Computed values

FePd₇ (space group #225) / DFT (r2SCAN) / local magnetic moment on Fe 3.62 μ_B
NbMnCoRu (space group #216) / DFT (r2SCAN) / local magnetic moment on Nb -0.18 μ_B / local magnetic moment on Mn 3.72 μ_B / local magnetic moment on Co 1.39 μ_B / local magnetic moment on Ru 0.35 μ_B
Li₂NpPuBr₈ (space group #2) / r2SCAN+rVV10 / local magnetic moment on Np 3.73 μ_B / local magnetic moment on Pu 4.80 μ_B
L21 Zr₂TiAl / DFT (r2SCAN) / local magnetic moment on Zr 0.17 μ_B / local magnetic moment on Ti 1.61 μ_B / local magnetic moment on Al -0.07 μ_B
Li₄SnVO₆ (space group #5) / r2SCAN+U / local magnetic moment on V 0.80 μ_B
YbCdTiSbO7 (space group Imma) / DFT (r2SCAN) / local magnetic moment on Yb 0.90 μ_B
Na₃MnSb₂Se₆ (space group #12) / DFT (r2SCAN) / local magnetic moment on Mn 4.39 μ_B
Fe₄CoRh₃ (space group #123) / DFT (r2SCAN) / local magnetic moment on Co 1.99 μ_B
TiNbFe4 (space group P-3m1) / DFT (r2SCAN) / local magnetic moment on Ti -1.03 μ_B / local magnetic moment on Nb -0.23 μ_B
Cu₃AmTe₃ (space group #148) / DFT (r2SCAN) / local magnetic moment on Cu -0.06 μ_B / local magnetic moment on Am 6.40 μ_B / local magnetic moment on Te -0.07 μ_B
Hf₄CoNi (space group #97) / DFT (r2SCAN) / local magnetic moment on Co 0.80 μ_B / local magnetic moment on Ni 0.11 μ_B
CoNi₁₂Ga₃ (space group #123) / DFT (r2SCAN) / local magnetic moment on Co 2.10 μ_B
SrFeOsO₆ (space group #149) / r2SCAN+U / local magnetic moment on Fe 3.93 μ_B / local magnetic moment on Os -0.42 μ_B / local magnetic moment on O 0.07 μ_B
RbTlAgF₆ (space group #5) / DFT (r2SCAN) / local magnetic moment on Ag 0.58 μ_B
ZrNi6In (space group P4/mmm) / DFT (r2SCAN) / local magnetic moment on Zr -0.03 μ_B
perovskite PbRuO₃ (space group #62) / DFT (r2SCAN) / local magnetic moment on Ru 1.11 μ_B